formula	functional	remark	log10 of the forward rate coefficient in s⁻¹ at 200 °C	log10 of the forward rate coefficient in s⁻¹ at 300 °C	log10 of the forward rate coefficient in s⁻¹ at 400 °C	log10 of the reverse reaction rate per site in s⁻¹ at unit coverages and 300 °C
scission of surface-bound CNH into surface-bound NH and a carbon adatom on Ru(10-15)	harmonic transition-state theory on r²SCAN+rVV10//rev-vdW-DF2	the same calculation in rev-vdW-DF2 missed its lab check on barriers	1.7	3.7	5.1	2.9